| formula | space group | case | method | workfunction [eV] |
|---|---|---|---|---|
| Cr4Ni | Fmmm | (010) surface, 3.9 Å film | HSE12 | 4.75 |